| Compound | System | Theory | Remark | Lower limit of log10 of the uptake rate on TiN(100) over that on Si3N4 (150 °C) | Upper limit of log10 of the uptake rate on TiN(100) over that on Si3N4 (150 °C) |
|---|---|---|---|---|---|
| bare TiN(100) substrate compared with an amorphous Si3N4 substrate exposing 4.3 NH2 and 4.3 NH sites per nm² | initial uptake of (1-ethyl-1,4-cyclohexadiene)(ethylbenzene)ruthenium after the inhibitor pyridine (100 Pa; a full layer wherever it stays), precursor supplied at 10 Pa | transition-state theory on r²SCAN+rVV10 (no better than guessing on published processes) | this method missed its lab check on sticking probabilities; first steps on ideal surfaces, not a film's selectivity; one patch of a glass that a learned potential made; the limits are for a further step that takes 1 s or no time; the slab has a lower form; this approach missed its lab check on selectivity; uptake on Si3N4 is rough; uptake on TiN(100) may be too low | -56.0 | -53.7 |